Calculated properties

compound; case; functional; remark; isotropic component of the boron-11 hyperfine interaction [MHz]; b(¹¹B) (A∥ = a + 2b) [MHz]
hexagonal BN; Si substituting for B complexed with a B vacancy defect, at the measured lattice, charge -3, spin 1/2, about C1 symmetry, nucleus: B with 3 N at 1.42 to 1.47 Å, 3.23 Å from the atom with the most spin; HSE06; in a test radical the isotropic part was over 25% off the all-electron value; -0.81; 1.02